{"compound": "cubic perovskite BaMoO3", "space_group": "Pm-3m", "method": "PBEsol", "lattice constant a [Å]": 4.011, "density [g/cm³]": 7.236, "mean distance to the nearest neighbour [Å]": 2.172, "measured": "a = 4.04 Å (perovskite type), density 7.079 g/cm³ (perovskite type, X-ray cell volume)"}